Simulation summary

rev-vdW-DF2 run on *RhO2 → *RhO + *O over Rh(100) finished: d(Rh–O) at the transition state for the bond being cleaved = 3.11 Å, TS imaginary mode frequency with a frozen slab (absolute value) = 67 1/cm, net Bader charge of the adsorbate at the transition state = -1.20 e, ZPE(TS) − ZPE(reactant state) = -0.03 eV